First-principles data

B2 YRh; r2SCAN0; spin moment of Rh 0.54 μB
Rh2FeSn (I4/mmm); hybrid DFT (HSE06); spin moment of Rh 0.44 μB; spin moment of Fe 3.62 μB
L21 Rh2MnGe; rVV10; spin moment of Rh 0.00 μB; spin moment of Mn 3.49 μB
Rh2Si (Pnma); DFT (PBEsol); spin moment of Rh 0.00 μB
pyrite-type RhSe2; rVV10; spin moment of Rh 0.00 μB
CsCl-type HfRh; MS2; spin moment of Rh 0.00 μB
CsCl-type HoRh; revPBE+D3 (remark: 4f moments left out); spin moment of Rh 0.00 μB